HSE06 predicts that CeO4Th in R-3m has a formation enthalpy of -3.74 eV per atom.
r2SCAN gives Y7ThN8 in P4332 a formation enthalpy of -1.94 eV per atom.